First-principles data

According to PET-OMat-S (machine-learned potential), trigonal CsRbPdSi2 (P3m1) has a Hill-averaged shear modulus G_H of 8.36 GPa, a polycrystalline Young's modulus (Hill) of 21.80 GPa, an elastic modulus C11 of 19.25 GPa, an elastic modulus C12 of 9.33 GPa, an elastic modulus C13 of 1.92 GPa and an elastic modulus C33 of 149.3 GPa.